the study of doping limits (r2SCAN+rVV10, against HSE06's band edges) gives CuMg₂GaS₄ (I-42m) an n-type doping limit below the conduction band minimum of 0.93 eV and a p-type Fermi level limit above Ev of 0.77 eV.
the study of doping limits (r2SCAN+rVV10, against HSE06's band edges) predicts that GaAl₃Sb₄ (P-43m) has an n-type doping limit below the conduction band minimum of -0.39 eV, a p-type Fermi level limit above Ev of -0.55 eV and a minimum of the electron and hole doping limits of -0.55 eV.
the study of doping limits (r2SCAN, against HSE06's band edges) gives LiPrO2 (P21/c) an n-type doping limit below the conduction band minimum of 0.23 eV.
the study of doping limits (r2SCAN, against HSE06's band edges) gives Cu₂ZnSiTeSe₃ (Cm) an n-type doping limit below the conduction band minimum of 0.94 eV and a p-type Fermi level limit above Ev of -0.10 eV.
the study of doping limits (r2SCAN+rVV10, against HSE06's band edges) gives Sb₂S₃ (P2₁/c) an n-type doping limit below the conduction band minimum of 0.32 eV and a p-type Fermi level limit above Ev of 0.53 eV.
the study of doping limits (r2SCAN+rVV10, against HSE06's band edges) gives 1T-Sc2CCl2 (P-3m1) an n-type doping limit below the conduction band minimum of -1.78 eV and a p-type Fermi level limit above Ev of 0.75 eV.
the study of doping limits (r2SCAN, against HSE06's band edges) gives AgCuCdSiTe4 (I-4) an n-type doping limit below the conduction band minimum of 0.696 eV and a p-type Fermi level limit above Ev of 0.00 eV.
the study of doping limits (r2SCAN+rVV10, against HSE06's band edges) gives Cd₂Sn₂Sb₃P (C2) an n-type doping limit below the conduction band minimum of -0.365 eV and a p-type Fermi level limit above Ev of -0.13 eV.
the study of doping limits (r2SCAN+rVV10, against HSE06's band edges) predicts that Ag2CdGeS4 (Pmn21) has an n-type doping limit below the conduction band minimum of 0.46 eV and a p-type Fermi level limit above Ev of 0.27 eV.
the study of doping limits (r2SCAN, against HSE06's band edges) gives chalcopyrite ZnGeP₂ (I-42d) an n-type doping limit below the conduction band minimum of 0.23 eV, a p-type Fermi level limit above Ev of -0.15 eV and a larger of the doping-limit offsets EC − E_lim(n) and E_lim(p) − EV of 0.23 eV.
the study of doping limits (r2SCAN+rVV10, against HSE06's band edges) predicts that Tl₂ZrTe₃ (P2₁/m) has an n-type doping limit below the conduction band minimum of -0.26 eV and a p-type Fermi level limit above Ev of -0.90 eV.
the study of doping limits (r2SCAN+rVV10, against HSE06's band edges) predicts that Cu₂CdGeTe₂Se₂ (C2) has an n-type doping limit below the conduction band minimum of 0.29 eV and a p-type Fermi level limit above Ev of -0.08 eV.
the study of doping limits (r2SCAN+rVV10, against HSE06's band edges) gives NaCl-type SnTe an n-type doping limit below the conduction band minimum of 0.33 eV.
the study of doping limits (r2SCAN, against HSE06's band edges) gives Cu₃POSe₃ (Cm) an n-type doping limit below the conduction band minimum of 1.21 eV.
the study of doping limits (r2SCAN+rVV10, against HSE06's band edges) gives RbYTe₂ (P6₃/mmc) an n-type doping limit below the conduction band minimum of -0.99 eV, a p-type Fermi level limit above Ev of -0.59 eV and a minimum of the electron and hole doping limits of -0.99 eV.
the study of doping limits (r2SCAN+rVV10, against HSE06's band edges) predicts that BaCu₂SnSe₄ (Ama2) has an n-type doping limit below the conduction band minimum of 0.51 eV and a p-type Fermi level limit above Ev of 0.20 eV.
the study of doping limits (r2SCAN+rVV10, against HSE06's band edges) gives KCuPdSe₅ (P2₁/m) an n-type doping limit below the conduction band minimum of 0.65 eV and a p-type Fermi level limit above Ev of 0.25 eV.
the study of doping limits (r2SCAN, against HSE06's band edges) gives tetragonal BaTiO3 (P4mm) an n-type doping limit below the conduction band minimum of -0.92 eV and a p-type Fermi level limit above Ev of 0.86 eV.
the study of doping limits (r2SCAN+rVV10, against HSE06's band edges) predicts that BeCdSn₂P₄ (I-4) has an n-type doping limit below the conduction band minimum of 0.21 eV, a p-type Fermi level limit above Ev of 0.22 eV and a minimum of the electron and hole doping limits of 0.21 eV.
the study of doping limits (r2SCAN, against HSE06's band edges) predicts that Sn₄GeTe₄Se (R3m) has an n-type doping limit below the conduction band minimum of 0.628 eV and a p-type Fermi level limit above Ev of -0.55 eV.
the study of doping limits (r2SCAN, against HSE06's band edges) gives Ga3AlN4 (Pm) an n-type doping limit below the conduction band minimum of -0.84 eV and a p-type Fermi level limit above Ev of 0.27 eV.
the study of doping limits (r2SCAN+rVV10, against HSE06's band edges) gives In₂AlN₃ (Cmc2₁) an n-type doping limit below the conduction band minimum of -1.80 eV, a p-type Fermi level limit above Ev of 0.24 eV and a minimum of the electron and hole doping limits of -1.80 eV.
the study of doping limits (r2SCAN+rVV10, against HSE06's band edges) gives Hg₂CdTe₃ (Cc) an n-type doping limit below the conduction band minimum of -0.42 eV and a p-type Fermi level limit above Ev of -0.32 eV.
the study of doping limits (r2SCAN+rVV10, against HSE06's band edges) predicts that defect chalcopyrite CdAl₂Te₄ has an n-type doping limit below the conduction band minimum of 0.55 eV and a p-type Fermi level limit above Ev of 0.45 eV.